First-principles data

manganese tantalum oxide Mn3Ta2O8 (I41/a) by HSE06, on the structure from r2SCAN+U, of the electrons alone, at long wavelengths -> Δn 0.021, refractive index 2.106
Zr3Co8Ga intermetallic (R3m) by r2SCAN+DMFT at 600 K with a fixed double counting (remark: with mostly assumed scattering) -> electronic thermal conductivity κ_e in the paramagnetic state at 600 K from DMFT 14.4 W/mK